First-principles data

Compound, Space group, Case, Theory, Result
TaNbMo2C2 (tantalum niobium molybdenum carbide), P3m1, "neutral Mo monovacancy (V_Mo) (site 2 of 2), periodic cell with 24 atoms", r²SCAN, average DOS within approximately ±0.4 eV of the Fermi level 0.408 states/eV per atom
Nb5Pd4As4 (niobium palladium arsenide), -, "(110) slab, ~7 Å thick, outermost Pd replaced by Au", HSE, calculated energy gap 0.00 eV